Q: What does r2SCAN meta-GGA give for a (101) slab of Ti₅InBi₂ [I4/mcm] (film 12.0 angstroms in thickness)?
A: The work function Φ is 3.96 eV.

Q: What does v2-sregTM give for a (010) slab of Ti₃V₂C₅ [C2/m] (film 8.4 angstroms in thickness)?
A: The work function Φ is 4.20 eV.

Task: estimate the r2SCAN meta-GGA result for a (100) slab of BaRhIrSn₂ [I4̄m2] (film 4.4 angstroms in thickness).
Answer: work function Φ 3.76 eV

Task: estimate the DFT (PBEsol) result for a (010) slab of RhNi₃Si₂ [Pmc2₁] (film 20.7 angstroms in thickness).
Answer: work function Φ 4.73 eV